Relaxed structures from a DFT study of the reaction N-H* + GeH4 → N-GeH3* + H2 (first ligand exchange) on β-Si3N4(0001) with 6.0 NH2 and 6.0 NH per nm²

They can include metastable forms, forms that only their symmetry keeps from distorting, and reference structures, such as a clean host or a free molecule. Many lattices were held, and may come from another functional. Learned potentials proposed many of the starting structures, and made any amorphous part.

A slab (1 Ge, 49 H, 69 N and 45 Si atoms), relaxed in r2SCAN+rVV10 with the first 60 atoms held:
164
Lattice="13.1581 0 0 -6.5791 11.3953 0 0 0 25" pbc="T T F"
H 10.907 0.976 6
H 6.859 1.361 6
H 1.971 1.461 6
H 4.328 4.775 6
H 0.28 5.159 6
H 8.55 5.26 6
H -2.251 8.573 6
H 6.859 8.958 6
H 1.971 9.058 6
H 4.546 1.866 6.36
H -0.657 2.727 6.36
H 9.269 3.005 6.359
H -2.033 5.664 6.36
H 5.922 6.525 6.36
H 2.689 6.803 6.359
H 4.546 9.463 6.36
H -0.657 10.323 6.36
H -3.89 10.602 6.359
N 8.772 0 7.197
Si 10.487 0.212 7.197
Si 7.731 1.379 7.197
Si 1.52 2.207 7.197
N -0.203 2.392 7.197
N 4.609 2.426 7.197
N 8.752 2.779 7.197
N 2.193 3.798 7.197
Si 3.908 4.011 7.197
Si 1.152 5.177 7.197
Si 8.099 6.006 7.197
N -1.97 6.225 7.197
N 6.376 6.191 7.197
N 2.173 6.577 7.197
N -4.386 7.597 7.197
Si -2.672 7.809 7.197
Si 7.731 8.975 7.197
Si 1.52 9.804 7.197
N -0.203 9.989 7.197
N 4.609 10.023 7.197
N -4.406 10.375 7.197
N 4.386 0 8.649
N 10.985 1.02 8.649
N 1.97 1.372 8.649
N 6.783 1.406 8.649
Si 5.059 1.591 8.649
Si -1.152 2.42 8.649
Si 9.251 3.586 8.649
N -2.193 3.799 8.649
N 4.406 4.818 8.649
N 0.203 5.205 8.649
N 8.549 5.171 8.649
Si -1.52 5.389 8.649
Si 5.427 6.218 8.649
Si 2.672 7.384 8.649
N 4.386 7.597 8.649
N -2.173 8.617 8.649
N 1.97 8.969 8.649
N 6.782 9.003 8.649
Si 5.059 9.188 8.649
Si -1.152 10.017 8.649
Si -3.908 11.183 8.649
N 8.772 0 10.131
Si 10.493 0.2 10.101
Si 7.738 1.39 10.101
Si 1.506 2.208 10.101
N -0.218 2.391 10.093
N 4.617 2.413 10.093
N 8.76 2.792 10.093
N 2.193 3.799 10.13
Si 3.914 3.999 10.101
Si 1.159 5.189 10.101
Si 8.085 6.006 10.101
N -1.962 6.211 10.093
N 6.36 6.191 10.094
N 2.181 6.591 10.094
N -4.386 7.597 10.129
Si -2.665 7.797 10.101
Si 7.739 8.987 10.101
Si 1.506 9.804 10.101
N -0.219 9.989 10.095
N 4.617 10.01 10.094
N -4.398 10.389 10.094
N 4.386 0 11.648
N 10.991 1.002 11.555
N 1.953 1.376 11.555
N 6.794 1.419 11.554
Si 5.075 1.588 11.555
Si -1.162 2.407 11.555
Si 9.247 3.601 11.554
N -2.192 3.797 11.645
N 4.41 4.802 11.554
N 0.216 5.217 11.555
N 8.531 5.173 11.554
Si -1.504 5.384 11.554
Si 5.416 6.207 11.555
Si 2.667 7.4 11.556
N 4.386 7.598 11.648
N -2.168 8.599 11.555
N 1.952 8.974 11.555
N 6.795 9.016 11.555
Si 5.075 9.185 11.555
Si -1.163 10.005 11.556
Si -3.912 11.198 11.556
N -0.157 2.418 12.937
N 4.561 2.454 12.936
N 8.756 2.724 12.934
N -2.018 6.249 12.935
N 6.422 6.218 12.937
N 2.173 6.524 12.937
N -0.157 10.014 12.94
N 4.563 10.05 12.937
N -4.404 10.32 12.937
Si 10.476 0.227 13.017
Si 7.724 1.364 13.015
Si 1.537 2.209 13.018
Si 3.897 4.027 13.017
Si 1.144 5.162 13.017
Si 8.116 6.006 13.017
Si -2.684 7.82 13.014
Si 7.723 8.959 13.017
Si 1.538 9.806 13.018
N 8.772 0 13.18
N 2.192 3.799 13.179
N 8.771 7.595 13.179
H 4.139 1.82 13.617
H 9.515 2.674 13.616
H -0.495 3.1 13.618
H -2.44 5.615 13.617
H 2.931 6.476 13.619
H 6.086 6.903 13.617
H 4.14 9.415 13.616
H -3.647 10.274 13.62
H -0.495 10.697 13.62
N 10.91 1.129 14.426
N 6.722 1.3 14.421
N 2.103 1.375 14.424
N 4.337 4.931 14.423
N 0.141 5.091 14.423
N 8.68 5.172 14.421
N -2.24 8.721 14.421
N 6.721 8.888 14.423
N 2.107 8.976 14.421
H 6.052 2.047 14.546
H 5.317 5.143 14.55
H -1.255 8.917 14.542
H 1.788 0.423 14.555
H 11.89 1.337 14.567
H 8.374 4.217 14.551
H -0.53 5.836 14.554
H 1.799 8.024 14.568
H 6.048 9.633 14.55
H 10.471 0.807 15.279
H 7.222 1.1 15.277
H 2.035 1.909 15.281
H 3.912 4.605 15.281
H 0.633 4.878 15.281
H 8.618 5.703 15.28
H -2.656 8.383 15.28
H 7.217 8.685 15.281
H 2.083 9.515 15.276
H -1.295 10.846 16.538
H -0.055 8.74 17.04
H 1.13 10.916 17.095
Ge -0.198 10.218 17.381
H -0.513 10.366 18.865

A slab (1 Ge, 49 H, 69 N and 45 Si atoms), relaxed in r2SCAN+rVV10 with the first 60 atoms held:
164
Lattice="13.1581 0 0 -6.5791 11.3953 0 0 0 25" pbc="T T F"
H 10.907 0.976 6
H 6.859 1.361 6
H 1.971 1.461 6
H 4.328 4.775 6
H 0.28 5.159 6
H 8.55 5.26 6
H -2.251 8.573 6
H 6.859 8.958 6
H 1.971 9.058 6
H 4.546 1.866 6.36
H -0.657 2.727 6.36
H 9.269 3.005 6.359
H -2.033 5.664 6.36
H 5.922 6.525 6.36
H 2.689 6.803 6.359
H 4.546 9.463 6.36
H -0.657 10.323 6.36
H -3.89 10.602 6.359
N 8.772 0 7.197
Si 10.487 0.212 7.197
Si 7.731 1.379 7.197
Si 1.52 2.207 7.197
N -0.203 2.392 7.197
N 4.609 2.426 7.197
N 8.752 2.779 7.197
N 2.193 3.798 7.197
Si 3.908 4.011 7.197
Si 1.152 5.177 7.197
Si 8.099 6.006 7.197
N -1.97 6.225 7.197
N 6.376 6.191 7.197
N 2.173 6.577 7.197
N -4.386 7.597 7.197
Si -2.672 7.809 7.197
Si 7.731 8.975 7.197
Si 1.52 9.804 7.197
N -0.203 9.989 7.197
N 4.609 10.023 7.197
N -4.406 10.375 7.197
N 4.386 0 8.649
N 10.985 1.02 8.649
N 1.97 1.372 8.649
N 6.783 1.406 8.649
Si 5.059 1.591 8.649
Si -1.152 2.42 8.649
Si 9.251 3.586 8.649
N -2.193 3.799 8.649
N 4.406 4.818 8.649
N 0.203 5.205 8.649
N 8.549 5.171 8.649
Si -1.52 5.389 8.649
Si 5.427 6.218 8.649
Si 2.672 7.384 8.649
N 4.386 7.597 8.649
N -2.173 8.617 8.649
N 1.97 8.969 8.649
N 6.782 9.003 8.649
Si 5.059 9.188 8.649
Si -1.152 10.017 8.649
Si -3.908 11.183 8.649
Si 10.493 0.2 10.102
Si 7.738 1.39 10.102
Si 1.505 2.208 10.101
N -0.22 2.391 10.094
N 4.617 2.413 10.093
N 8.761 2.791 10.093
N 2.193 3.799 10.13
Si 3.914 3.998 10.101
Si 1.159 5.189 10.101
Si 8.086 6.007 10.101
N -1.961 6.212 10.093
N 6.361 6.19 10.093
N 2.182 6.59 10.093
N -4.386 7.598 10.131
Si -2.664 7.798 10.102
Si 7.738 8.988 10.101
Si 1.505 9.804 10.101
N -0.219 9.989 10.093
N 4.617 10.009 10.095
N -4.399 10.389 10.093
N 2.193 11.394 10.134
N 4.384 0.002 11.643
N 10.99 1 11.558
N 1.95 1.376 11.555
N 6.795 1.422 11.555
Si 5.076 1.587 11.553
Si -1.163 2.407 11.556
Si 9.248 3.602 11.554
N -2.192 3.798 11.645
N 4.413 4.8 11.554
N 0.216 5.222 11.555
N 8.532 5.174 11.554
Si -1.504 5.386 11.555
Si 5.419 6.205 11.555
Si 2.671 7.398 11.552
N 4.389 7.596 11.647
N -2.166 8.6 11.556
N 1.948 8.968 11.556
N 6.794 9.018 11.556
Si 5.074 9.184 11.556
Si -1.165 10.009 11.554
Si -3.913 11.2 11.555
N -0.157 2.423 12.937
N 4.561 2.45 12.935
N 8.758 2.724 12.934
N 6.425 6.218 12.937
N -2.018 6.25 12.936
N 2.194 6.511 12.936
N -0.161 10.033 12.935
N 4.552 10.045 12.938
N -4.403 10.321 12.936
Si 10.473 0.228 13.023
Si 7.722 1.368 13.02
Si 1.537 2.208 13.019
Si 3.899 4.021 13.015
Si 1.146 5.158 13.016
Si 8.12 6.006 13.018
Si -2.68 7.824 13.019
Si 7.726 8.959 13.016
Si 1.531 9.809 13.016
N 8.767 0 13.189
N 2.194 3.797 13.179
N -4.384 7.597 13.181
H 4.143 1.817 13.617
H 9.513 2.677 13.619
H -0.496 3.102 13.62
H -2.441 5.616 13.615
H 2.98 6.414 13.584
H 6.088 6.9 13.617
H 4.141 9.412 13.624
H -3.643 10.272 13.617
H -0.496 10.723 13.61
H 1.853 7.937 14.325
N 10.919 1.129 14.425
N 6.717 1.309 14.421
N 2.101 1.376 14.423
N 4.335 4.932 14.416
N 0.145 5.102 14.422
N 8.687 5.173 14.42
N -2.237 8.73 14.421
N 2.037 8.936 14.416
N 6.723 8.897 14.425
H 11.9 1.342 14.547
H 6.047 2.056 14.547
H -0.529 5.847 14.539
H -1.261 8.966 14.538
H 6.063 9.655 14.547
H 1.793 0.422 14.556
H 8.378 4.222 14.562
H 5.312 5.151 14.555
H 10.501 0.793 15.284
H 7.195 1.084 15.283
H 2.042 1.909 15.281
H 3.889 4.642 15.276
H 0.643 4.917 15.283
H 8.657 5.71 15.277
H -2.648 8.409 15.288
H 7.233 8.716 15.281
H 4.881 7.708 16.046
Ge 1.744 9.557 16.112
H 0.357 10.201 16.279
H 2.798 10.609 16.471
H 4.436 7.55 16.624
H 1.858 8.369 17.066

A slab (1 Ge, 49 H, 69 N and 45 Si atoms), relaxed in r2SCAN+rVV10 with the first 60 atoms held:
164
Lattice="13.1581 0 0 -6.5791 11.3953 0 0 0 25" pbc="T T F"
H 10.907 0.976 6
H 6.859 1.361 6
H 1.971 1.461 6
H 4.328 4.775 6
H 0.28 5.159 6
H 8.55 5.26 6
H -2.251 8.573 6
H 6.859 8.958 6
H 1.971 9.058 6
H 4.546 1.866 6.36
H -0.657 2.727 6.36
H 9.269 3.005 6.359
H -2.033 5.664 6.36
H 5.922 6.525 6.36
H 2.689 6.803 6.359
H 4.546 9.463 6.36
H -0.657 10.323 6.36
H -3.89 10.602 6.359
N 8.772 0 7.197
Si 10.487 0.212 7.197
Si 7.731 1.379 7.197
Si 1.52 2.207 7.197
N -0.203 2.392 7.197
N 4.609 2.426 7.197
N 8.752 2.779 7.197
N 2.193 3.798 7.197
Si 3.908 4.011 7.197
Si 1.152 5.177 7.197
Si 8.099 6.006 7.197
N -1.97 6.225 7.197
N 6.376 6.191 7.197
N 2.173 6.577 7.197
N -4.386 7.597 7.197
Si -2.672 7.809 7.197
Si 7.731 8.975 7.197
Si 1.52 9.804 7.197
N -0.203 9.989 7.197
N 4.609 10.023 7.197
N -4.406 10.375 7.197
N 4.386 0 8.649
N 10.985 1.02 8.649
N 1.97 1.372 8.649
N 6.783 1.406 8.649
Si 5.059 1.591 8.649
Si -1.152 2.42 8.649
Si 9.251 3.586 8.649
N -2.193 3.799 8.649
N 4.406 4.818 8.649
N 0.203 5.205 8.649
N 8.549 5.171 8.649
Si -1.52 5.389 8.649
Si 5.427 6.218 8.649
Si 2.672 7.384 8.649
N 4.386 7.597 8.649
N -2.173 8.617 8.649
N 1.97 8.969 8.649
N 6.782 9.003 8.649
Si 5.059 9.188 8.649
Si -1.152 10.017 8.649
Si -3.908 11.183 8.649
N 8.773 -0.001 10.131
Si 10.494 0.2 10.102
Si 7.739 1.39 10.101
Si 1.505 2.208 10.101
N -0.22 2.391 10.094
N 4.618 2.414 10.093
N 8.76 2.792 10.094
N 2.193 3.799 10.131
Si 3.914 3.999 10.101
Si 1.159 5.189 10.102
Si 8.085 6.006 10.101
N -1.961 6.211 10.094
N 6.36 6.19 10.095
N 2.181 6.591 10.095
N -4.386 7.597 10.131
Si -2.664 7.796 10.101
Si 7.739 8.987 10.1
Si 1.506 9.804 10.101
N -0.218 9.988 10.092
N 4.618 10.009 10.095
N -4.399 10.389 10.093
N 4.386 0.001 11.639
N 10.991 1 11.557
N 1.95 1.376 11.555
N 6.795 1.421 11.554
Si 5.076 1.587 11.552
Si -1.164 2.407 11.556
Si 9.246 3.601 11.555
N -2.193 3.798 11.646
N 4.412 4.8 11.556
N 0.217 5.218 11.556
N 8.53 5.174 11.555
Si -1.503 5.384 11.555
Si 5.417 6.206 11.557
Si 2.668 7.4 11.556
N 4.387 7.596 11.65
N -2.166 8.599 11.554
N 1.951 8.972 11.556
N 6.796 9.018 11.555
Si 5.076 9.183 11.557
Si -1.166 10.007 11.551
Si -3.911 11.2 11.552
N -0.159 2.422 12.938
N 4.558 2.446 12.934
N 8.756 2.724 12.936
N -2.015 6.249 12.937
N 6.423 6.222 12.938
N 2.176 6.523 12.939
N -0.163 10.026 12.932
N 4.559 10.046 12.939
N -4.395 10.321 12.932
Si 10.475 0.225 13.02
Si 7.724 1.364 13.017
Si 1.535 2.208 13.018
Si 3.897 4.019 13.015
Si 1.145 5.161 13.019
Si 8.118 6.008 13.018
Si -2.678 7.822 13.017
Si 7.733 8.961 13.012
Si 1.529 9.809 13.013
N 8.77 -0.001 13.18
N 2.193 3.798 13.181
N -4.382 7.596 13.178
H 4.133 1.812 13.613
H 9.514 2.675 13.618
H -0.494 3.108 13.616
H -2.437 5.617 13.618
H 2.932 6.479 13.624
H 6.086 6.902 13.621
H 4.149 9.413 13.627
H -3.635 10.273 13.613
H -0.499 10.711 13.611
N 10.917 1.127 14.425
N 6.72 1.294 14.423
N 2.096 1.372 14.422
N 4.348 4.912 14.423
N 0.143 5.092 14.424
N 8.68 5.175 14.424
N -2.238 8.726 14.422
N 6.741 8.911 14.425
N 2.059 8.972 14.432
H 1.786 0.417 14.546
H 11.897 1.345 14.545
H 6.044 2.037 14.546
H 5.331 5.117 14.546
H 1.725 8.022 14.539
H -1.258 8.942 14.546
H 6.083 9.672 14.541
H 8.371 4.221 14.554
H -0.531 5.834 14.556
H 10.504 0.789 15.285
H 7.217 1.098 15.282
H 2.025 1.901 15.282
H 3.925 4.587 15.283
H 0.634 4.878 15.283
H 8.61 5.709 15.281
H -2.657 8.395 15.281
H 7.257 8.741 15.28
H 1.91 9.505 15.28
H 4.389 7.305 15.593
H 4.498 9.693 16.369
Ge 4.318 8.237 16.784
H 2.969 8.091 17.487
H 5.417 7.885 17.788

A slab (1 Ge, 49 H, 69 N and 45 Si atoms), relaxed in r2SCAN+rVV10 with the first 60 atoms held:
164
Lattice="13.1581 0 0 -6.5791 11.3953 0 0 0 25" pbc="T T F"
H 10.907 0.976 6
H 6.859 1.361 6
H 1.971 1.461 6
H 4.328 4.775 6
H 0.28 5.159 6
H 8.55 5.26 6
H -2.251 8.573 6
H 6.859 8.958 6
H 1.971 9.058 6
H 4.546 1.866 6.36
H -0.657 2.727 6.36
H 9.269 3.005 6.359
H -2.033 5.664 6.36
H 5.922 6.525 6.36
H 2.689 6.803 6.359
H 4.546 9.463 6.36
H -0.657 10.323 6.36
H -3.89 10.602 6.359
N 8.772 0 7.197
Si 10.487 0.212 7.197
Si 7.731 1.379 7.197
Si 1.52 2.207 7.197
N -0.203 2.392 7.197
N 4.609 2.426 7.197
N 8.752 2.779 7.197
N 2.193 3.798 7.197
Si 3.908 4.011 7.197
Si 1.152 5.177 7.197
Si 8.099 6.006 7.197
N -1.97 6.225 7.197
N 6.376 6.191 7.197
N 2.173 6.577 7.197
N -4.386 7.597 7.197
Si -2.672 7.809 7.197
Si 7.731 8.975 7.197
Si 1.52 9.804 7.197
N -0.203 9.989 7.197
N 4.609 10.023 7.197
N -4.406 10.375 7.197
N 4.386 0 8.649
N 10.985 1.02 8.649
N 1.97 1.372 8.649
N 6.783 1.406 8.649
Si 5.059 1.591 8.649
Si -1.152 2.42 8.649
Si 9.251 3.586 8.649
N -2.193 3.799 8.649
N 4.406 4.818 8.649
N 0.203 5.205 8.649
N 8.549 5.171 8.649
Si -1.52 5.389 8.649
Si 5.427 6.218 8.649
Si 2.672 7.384 8.649
N 4.386 7.597 8.649
N -2.173 8.617 8.649
N 1.97 8.969 8.649
N 6.782 9.003 8.649
Si 5.059 9.188 8.649
Si -1.152 10.017 8.649
Si -3.908 11.183 8.649
N 8.772 0 10.131
Si 10.493 0.2 10.102
Si 7.739 1.39 10.101
Si 1.505 2.208 10.101
N -0.219 2.391 10.094
N 4.618 2.414 10.093
N 8.76 2.792 10.094
N 2.193 3.799 10.131
Si 3.914 3.999 10.101
Si 1.159 5.189 10.101
Si 8.085 6.006 10.101
N -1.961 6.211 10.094
N 6.36 6.19 10.094
N 2.181 6.591 10.094
N -4.386 7.597 10.131
Si -2.665 7.796 10.101
Si 7.738 8.987 10.101
Si 1.506 9.805 10.1
N -0.218 9.989 10.093
N 4.618 10.009 10.095
N -4.399 10.389 10.093
N 4.385 0.002 11.642
N 10.991 1.001 11.557
N 1.951 1.377 11.555
N 6.795 1.421 11.554
Si 5.075 1.588 11.554
Si -1.163 2.407 11.556
Si 9.247 3.601 11.555
N -2.193 3.797 11.647
N 4.412 4.801 11.555
N 0.217 5.218 11.556
N 8.531 5.174 11.555
Si -1.503 5.384 11.555
Si 5.417 6.206 11.556
Si 2.668 7.399 11.556
N 4.387 7.597 11.649
N -2.167 8.6 11.554
N 1.952 8.972 11.554
N 6.795 9.017 11.555
Si 5.075 9.184 11.557
Si -1.166 10.007 11.551
Si -3.912 11.2 11.553
N -0.158 2.421 12.937
N 4.561 2.45 12.936
N 8.754 2.724 12.937
N -2.015 6.249 12.937
N 6.424 6.221 12.937
N 2.176 6.524 12.939
N -0.162 10.025 12.932
N 4.559 10.046 12.94
N -4.4 10.322 12.934
Si 10.475 0.225 13.019
Si 7.723 1.363 13.017
Si 1.537 2.21 13.017
Si 3.898 4.023 13.016
Si 1.146 5.162 13.018
Si 8.118 6.007 13.017
Si -2.678 7.823 13.016
Si 7.73 8.96 13.014
Si 1.531 9.809 13.011
N 8.77 -0.001 13.178
N 2.194 3.799 13.18
N -4.382 7.596 13.178
H 4.138 1.816 13.616
H 9.514 2.673 13.617
H -0.495 3.104 13.618
H -2.437 5.617 13.618
H 2.935 6.477 13.621
H 6.086 6.901 13.62
H 4.148 9.415 13.628
H -3.64 10.275 13.616
H -0.498 10.71 13.611
N 10.914 1.13 14.425
N 6.723 1.29 14.424
N 2.098 1.375 14.423
N 4.344 4.923 14.422
N 0.144 5.092 14.425
N 8.681 5.174 14.423
N -2.238 8.726 14.422
N 6.733 8.898 14.424
N 2.062 8.971 14.43
H 5.326 5.129 14.549
H 1.735 8.018 14.531
H -1.257 8.94 14.545
H 6.07 9.652 14.547
H 1.785 0.422 14.552
H 11.895 1.34 14.55
H 6.051 2.034 14.556
H 8.373 4.219 14.551
H -0.528 5.836 14.555
H 10.496 0.791 15.282
H 7.22 1.081 15.28
H 2.03 1.907 15.28
H 3.916 4.601 15.281
H 0.639 4.882 15.282
H 8.612 5.706 15.28
H -2.657 8.395 15.281
H 7.243 8.717 15.28
H 1.896 9.5 15.278
H 4.32 7.312 15.908
H 4.506 9.782 16.315
Ge 4.203 8.423 16.935
H 2.793 8.457 17.522
H 5.188 8.187 18.081

A slab (1 Ge, 49 H, 69 N and 45 Si atoms), relaxed in r2SCAN+rVV10 with the first 60 atoms held:
164
Lattice="13.1581 0 0 -6.5791 11.3953 0 0 0 25" pbc="T T F"
H 10.907 0.976 6
H 6.859 1.361 6
H 1.971 1.461 6
H 4.328 4.775 6
H 0.28 5.159 6
H 8.55 5.26 6
H -2.251 8.573 6
H 6.859 8.958 6
H 1.971 9.058 6
H 4.546 1.866 6.36
H -0.657 2.727 6.36
H 9.269 3.005 6.359
H -2.033 5.664 6.36
H 5.922 6.525 6.36
H 2.689 6.803 6.359
H 4.546 9.463 6.36
H -0.657 10.323 6.36
H -3.89 10.602 6.359
N 8.772 0 7.197
Si 10.487 0.212 7.197
Si 7.731 1.379 7.197
Si 1.52 2.207 7.197
N -0.203 2.392 7.197
N 4.609 2.426 7.197
N 8.752 2.779 7.197
N 2.193 3.798 7.197
Si 3.908 4.011 7.197
Si 1.152 5.177 7.197
Si 8.099 6.006 7.197
N -1.97 6.225 7.197
N 6.376 6.191 7.197
N 2.173 6.577 7.197
N -4.386 7.597 7.197
Si -2.672 7.809 7.197
Si 7.731 8.975 7.197
Si 1.52 9.804 7.197
N -0.203 9.989 7.197
N 4.609 10.023 7.197
N -4.406 10.375 7.197
N 4.386 0 8.649
N 10.985 1.02 8.649
N 1.97 1.372 8.649
N 6.783 1.406 8.649
Si 5.059 1.591 8.649
Si -1.152 2.42 8.649
Si 9.251 3.586 8.649
N -2.193 3.799 8.649
N 4.406 4.818 8.649
N 0.203 5.205 8.649
N 8.549 5.171 8.649
Si -1.52 5.389 8.649
Si 5.427 6.218 8.649
Si 2.672 7.384 8.649
N 4.386 7.597 8.649
N -2.173 8.617 8.649
N 1.97 8.969 8.649
N 6.782 9.003 8.649
Si 5.059 9.188 8.649
Si -1.152 10.017 8.649
Si -3.908 11.183 8.649
N 8.772 0 10.131
Si 10.493 0.2 10.102
Si 7.739 1.39 10.101
Si 1.505 2.208 10.101
N -0.219 2.392 10.094
N 4.617 2.414 10.093
N 8.76 2.792 10.094
N 2.193 3.799 10.131
Si 3.914 3.999 10.101
Si 1.159 5.189 10.102
Si 8.085 6.006 10.101
N -1.961 6.211 10.094
N 6.36 6.19 10.094
N 2.181 6.591 10.095
N -4.386 7.597 10.131
Si -2.665 7.797 10.101
Si 7.738 8.987 10.101
Si 1.506 9.805 10.1
N -0.218 9.989 10.093
N 4.617 10.009 10.095
N -4.399 10.389 10.093
N 4.385 0.001 11.641
N 10.991 1.001 11.557
N 1.951 1.376 11.555
N 6.794 1.421 11.554
Si 5.075 1.587 11.552
Si -1.163 2.408 11.556
Si 9.247 3.602 11.555
N -2.193 3.798 11.647
N 4.412 4.8 11.555
N 0.216 5.219 11.556
N 8.531 5.175 11.555
Si -1.504 5.385 11.555
Si 5.417 6.206 11.556
Si 2.668 7.4 11.556
N 4.387 7.596 11.649
N -2.167 8.599 11.554
N 1.952 8.972 11.554
N 6.795 9.018 11.556
Si 5.075 9.183 11.557
Si -1.165 10.006 11.552
Si -3.912 11.2 11.553
N -0.158 2.421 12.938
N 4.558 2.447 12.934
N 8.755 2.724 12.937
N -2.017 6.249 12.937
N 6.422 6.219 12.938
N 2.177 6.523 12.938
N -0.161 10.025 12.932
N 4.558 10.046 12.939
N -4.399 10.322 12.934
Si 10.475 0.225 13.019
Si 7.723 1.365 13.017
Si 1.536 2.209 13.017
Si 3.898 4.021 13.015
Si 1.146 5.162 13.019
Si 8.117 6.008 13.018
Si -2.68 7.823 13.017
Si 7.729 8.962 13.015
Si 1.532 9.811 13.011
N 8.771 0.001 13.179
N 2.193 3.798 13.181
N -4.384 7.597 13.18
H 4.134 1.814 13.613
H 9.515 2.674 13.617
H -0.495 3.104 13.619
H -2.442 5.616 13.616
H 2.933 6.479 13.624
H 6.084 6.899 13.62
H 4.141 9.413 13.623
H -3.638 10.272 13.614
H -0.498 10.709 13.612
N 10.916 1.126 14.427
N 6.719 1.295 14.422
N 2.099 1.375 14.423
N 4.346 4.913 14.425
N 0.145 5.094 14.426
N 8.68 5.174 14.423
N -2.237 8.727 14.422
N 6.73 8.902 14.422
N 2.069 8.971 14.426
H 1.792 0.42 14.548
H 6.044 2.038 14.545
H 8.374 4.218 14.549
H -0.531 5.836 14.549
H 1.73 8.022 14.531
H -1.256 8.939 14.546
H 6.059 9.648 14.548
H 11.897 1.338 14.552
H 5.329 5.115 14.551
H 10.496 0.791 15.284
H 7.215 1.098 15.281
H 2.024 1.906 15.281
H 3.924 4.573 15.28
H 0.644 4.901 15.284
H 8.611 5.703 15.283
H -2.658 8.398 15.281
H 7.224 8.697 15.281
H 1.934 9.5 15.279
H 4.734 7.666 15.723
H 2.545 6.776 16.557
Ge 3.81 7.546 16.918
H 3.419 8.931 17.429
H 4.515 6.803 18.053

A slab (1 Ge, 49 H, 69 N and 45 Si atoms), relaxed in r2SCAN+rVV10 with the first 60 atoms held:
164
Lattice="13.1581 0 0 -6.5791 11.3953 0 0 0 25" pbc="T T F"
H 10.907 0.976 6
H 6.859 1.361 6
H 1.971 1.461 6
H 4.328 4.775 6
H 0.28 5.159 6
H 8.55 5.26 6
H -2.251 8.573 6
H 6.859 8.958 6
H 1.971 9.058 6
H 4.546 1.866 6.36
H -0.657 2.727 6.36
H 9.268 3.005 6.359
H -2.033 5.664 6.36
H 5.922 6.525 6.36
H 2.69 6.803 6.359
H 4.546 9.463 6.36
H -0.657 10.323 6.36
H -3.89 10.602 6.359
N 8.772 0 7.197
Si 10.487 0.212 7.197
Si 7.731 1.378 7.197
Si 1.52 2.207 7.197
N -0.203 2.392 7.197
N 4.609 2.426 7.197
N 8.752 2.779 7.197
N 2.193 3.798 7.197
Si 3.908 4.011 7.197
Si 1.152 5.177 7.197
Si 8.099 6.006 7.197
N -1.97 6.225 7.197
N 6.376 6.19 7.197
N 2.173 6.577 7.197
N -4.386 7.597 7.197
Si -2.672 7.809 7.197
Si 7.731 8.975 7.197
Si 1.52 9.804 7.197
N -0.203 9.989 7.197
N 4.609 10.023 7.197
N -4.406 10.375 7.197
N 4.386 0 8.649
N 10.985 1.02 8.649
N 1.97 1.372 8.649
N 6.782 1.406 8.649
Si 5.059 1.591 8.649
Si -1.152 2.42 8.649
Si 9.251 3.586 8.649
N -2.193 3.798 8.649
N 4.406 4.818 8.649
N 0.203 5.205 8.649
N 8.549 5.171 8.649
Si -1.52 5.39 8.649
Si 5.427 6.218 8.649
Si 2.672 7.384 8.649
N 4.386 7.597 8.649
N -2.173 8.617 8.649
N 1.97 8.969 8.649
N 6.782 9.003 8.649
Si 5.059 9.188 8.649
Si -1.152 10.017 8.649
Si -3.908 11.183 8.649
N 8.772 0 10.131
Si 10.493 0.2 10.102
Si 7.739 1.39 10.101
Si 1.505 2.208 10.101
N -0.22 2.391 10.095
N 4.617 2.414 10.093
N 8.76 2.792 10.094
N 2.193 3.799 10.13
Si 3.914 3.999 10.101
Si 1.159 5.189 10.102
Si 8.085 6.006 10.102
N -1.962 6.211 10.095
N 6.36 6.19 10.095
N 2.181 6.591 10.095
N -4.386 7.597 10.131
Si -2.665 7.797 10.101
Si 7.738 8.987 10.101
Si 1.506 9.805 10.101
N -0.218 9.989 10.093
N 4.617 10.009 10.096
N -4.4 10.389 10.093
N 4.385 0.001 11.64
N 10.991 1 11.557
N 1.95 1.376 11.555
N 6.795 1.421 11.554
Si 5.075 1.587 11.552
Si -1.164 2.407 11.557
Si 9.246 3.601 11.556
N -2.193 3.797 11.647
N 4.412 4.8 11.555
N 0.216 5.219 11.556
N 8.531 5.174 11.556
Si -1.504 5.384 11.556
Si 5.416 6.206 11.557
Si 2.668 7.4 11.556
N 4.386 7.597 11.649
N -2.166 8.599 11.554
N 1.951 8.972 11.556
N 6.795 9.018 11.556
Si 5.075 9.183 11.557
Si -1.166 10.007 11.551
Si -3.912 11.2 11.552
N -0.158 2.421 12.938
N 4.559 2.447 12.934
N 8.755 2.724 12.937
N -2.016 6.249 12.937
N 6.423 6.222 12.938
N 2.176 6.524 12.939
N -0.163 10.027 12.932
N 4.559 10.046 12.94
N -4.397 10.321 12.933
Si 10.475 0.225 13.021
Si 7.723 1.364 13.017
Si 1.536 2.209 13.018
Si 3.897 4.02 13.015
Si 1.146 5.161 13.019
Si 8.117 6.008 13.018
Si -2.679 7.823 13.017
Si 7.731 8.961 13.014
Si 1.529 9.809 13.014
N 8.77 -0.001 13.18
N 2.193 3.798 13.18
N -4.383 7.596 13.178
H 4.136 1.814 13.614
H 9.514 2.674 13.618
H -0.495 3.104 13.619
H -2.44 5.617 13.618
H 2.933 6.479 13.623
H 6.084 6.9 13.622
H 4.149 9.414 13.629
H -3.636 10.272 13.613
H -0.499 10.711 13.611
N 10.916 1.128 14.426
N 6.72 1.294 14.423
N 2.099 1.374 14.422
N 4.347 4.914 14.423
N 0.144 5.093 14.425
N 8.677 5.176 14.425
N -2.238 8.727 14.422
N 6.738 8.909 14.427
N 2.057 8.971 14.433
H 1.793 0.419 14.548
H 6.046 2.038 14.549
H 1.726 8.02 14.537
H -1.258 8.943 14.545
H 6.081 9.671 14.543
H 11.897 1.338 14.551
H 8.371 4.221 14.552
H 5.329 5.118 14.551
H -0.531 5.835 14.551
H 10.498 0.791 15.284
H 7.216 1.093 15.281
H 2.028 1.903 15.281
H 3.918 4.593 15.281
H 0.639 4.889 15.284
H 8.6 5.708 15.283
H -2.657 8.397 15.281
H 7.255 8.742 15.282
H 1.906 9.503 15.282
H 4.345 7.302 15.663
H 4.483 9.712 16.358
Ge 4.312 8.272 16.827
H 2.981 8.16 17.57
H 5.437 7.95 17.813
